DFT results

* monoclinic Ba2BiNbO6 in C2/m: MACE-MPA-0+D3(BJ) (machine-learned potential) ΔHf -2.7 eV per atom
* InGa5P5As in P3m1: DFT (PBEsol) ΔHf -0.3 eV per atom
* tetragonal HfInS in P4/nmm: hybrid DFT (HSE06) (remark: doubtful: it includes the strain energy of another functional's geometry) ΔHf -0.8 eV per atom
* monoclinic Li6YLuAs4 in C2/m: PET-MAD-S 1.6+D3(BJ) (machine-learned potential) ΔHf -1.2 eV per atom
* Al3AsSb2 in P3m1: hybrid DFT (HSE06) (remark: doubtful: it includes the strain energy of another functional's geometry) ΔHf -0.4 eV per atom
* trigonal HfSnS2Se2 in P-3m1: rev-vdW-DF2 ΔHf -0.9 eV per atom
* cubic ordered Ba0.75Sr0.25Mg in Im-3m: DFT (r2SCAN) ΔHf 0.0 eV per atom
* orthorhombic LaRhIn2 in Cmcm: hybrid DFT (HSE06) ΔHf -0.8 eV per atom
* tetragonal Cs2MoOBr5 in I4mm: DFT (LDA) (remark: doubtful: it includes the strain energy of another functional's geometry) ΔHf -1.6 eV per atom
* monoclinic Cs2TlGaSe6 in Cm: DFT (LDA) ΔHf -0.5 eV per atom
* trigonal Hf2TaS2Se4 in P3m1: MACE-MPA-0 (machine-learned potential) (remark: doubtful: it includes the strain energy of another functional's geometry) ΔHf -1.2 eV per atom
* orthorhombic B4Se4Cl3F in Amm2: DFT (LDA) ΔHf -0.7 eV per atom
* rhombohedral BiSb3S2Te4 in R3m: r2SCAN+D3(BJ) ΔHf -0.2 eV per atom
* monoclinic Ti2Pt3 in C2/m: DFT (PBEsol) ΔHf -0.9 eV per atom
* cubic CaHfF6 in Fm-3m: SevenNet-l3i5+D3(BJ) (machine-learned potential) ΔHf -4.0 eV per atom
* orthorhombic Ba2Cu3Se5 in Cmmm: optPBE-vdW ΔHf -0.9 eV per atom